First-principles data

| compound | space group | system | functional | result |
|---|---|---|---|---|
| BaAgPO4 | P-421m | - | DFT-PBEsol | median optical transition energy 9.593 eV; configurational energy (I-4 ordering taken as zero) 59.66 meV atom⁻¹ |
| HfSn2SiO8 | Pmmn | - | DFT-PBEsol | onset of the high-absorption region (α ≥ 10/μm) 4.230 eV; power reflection coefficient at 589 nm 13.70 %; real refractive index (589 nm) 2.176; extinction coefficient k at 589 nm 0.002; real refractive index (193 nm) 2.423; extinction coefficient k at 193 nm 0.916 |
| Sr2HfPtO6 | Fm-3m | P = 10 GPa | DFT-PBEsol | calculated minimum direct energy gap 2.241 eV |
| CaCoNiGe2 | I-4m2 | under biaxial strain of -3% in the (001) plane, other dimensions fixed | HSEsol | density of states N(E) averaged over approximately EF ± 0.2 eV 0.347 states/eV per atom; spin polarization near the Fermi level 21.48 %; largest local spin magnetic moment μ_spin 1.215 μ_B |
| Hf2Si (dihafnium silicide) | P-62m | - | hybrid DFT (HSE06) | volume per atom 19.0 Å³/atom |
| IrAl8 | I4/mmm | P = 20 GPa | hybrid DFT (HSE06) | calculated band-gap energy 0.00 eV |
| VNi3 | P63/mmc | same cell size and shape as VCu3 | DFT-PBEsol | total magnetic moment per atom 0.00 Bohr magnetons per atom |
| 1T-hafnium(IV) telluride | P-3m1 | sheared by +2.4% between the [11-20] and [0001] axes | HSE06+D3(BJ) | density of states N(E) averaged over approximately EF ± 0.2 eV 0.085 states/eV per atom |